transition-state theory on HSE06-D3(BJ)//r²SCAN+rVV10 run on hydroxylated rutile SnO2 (110) surface with terminal and bridging OH densities of 4.7 and 4.7 nm⁻² respectively, reaction O-H* + Sn(OMe)4 → O-Sn(OMe)3* + MeOH (first ligand exchange), cell cross-section 1.29 nm² parallel to the surface (remark: r2SCAN+rVV10 missed its lab check on barriers; a barrierless path may exist; a lower path may exist; other bonds change too; sensitive to the slab's thickness; the products lie above the transition state) finished: common logarithm of the rate constant in s⁻¹ for the adsorbed reactant to cross the barrier at 100 °C = 5.4, common logarithm of the rate constant in s⁻¹ for the adsorbed reactant to cross the barrier at 200 °C = 7.0, common logarithm of the rate constant in s⁻¹ for the adsorbed reactant to cross the barrier at 300 °C = 8.0, common logarithm of the rate constant in s⁻¹ for the adsorbed reactant to cross the barrier at 400 °C = 8.7
DD-PBE0 on HSE06 geometries run on α-Al2O3 in R-3c, silver at an interstitial site (Ag_i), charge 0, spin 1/2, about C3 symmetry, nucleus: O with 4 Al at 1.92 to 2.11 Å and 1 Ag at 2.27 Å, 4.03 Å from the atom with the most spin, mean of 3 alike (remark: this charge is never the stable one) finished: a_iso(¹⁷O) = -3.22 MHz, anisotropic ¹⁷O hyperfine coupling constant b (A∥ = a + 2b) = -1.10 MHz, oxygen-17 quadrupole coupling constant (QCC) = 1.97 MHz, Voronoi spin population of the atom = 0.005 electrons
DFT-r2SCAN run on amorphous In-Zn oxide (In:Zn = 1:1), Zn atom (bonded to 6 O; 3.80 Å from the defect) at an O vacancy holding one H (charge +1; as H on metal; the missing O was bonded to 1 In and 3 Zn; nearest metals Zn at 2.0 Å, In at 2.2 Å, Zn at 2.3 Å, In at 3.0 Å and Zn at 3.1 Å) (remark: not checked against measurements; a learned potential made the glass; includes a lasting rearrangement of the glass; without the cell's charged background, about 0.2 eV higher per unit of positive charge; with the core hole its sign may differ) finished: Zn 1s binding energy shift in the initial-state approximation, relative to the Zn mean in the pristine film = -0.47 eV, Zn 1s binding energy shift without final-state effects, relative to the same atom in the absence of the defect = 0.03 eV
DFT-r2SCAN run on Zr2Si in I4/mcm, nitrogen at an interstitial site adjacent to a zirconium vacancy (N_i–V_Zr) finished: point-defect relaxation volume from a 192-site supercell calculation = 2.4 Å^3, distance from the point-defect atom to the closest zirconium atom = 2.05 angstrom, separation between the N defect and the vacancy center = 1.85 angstrom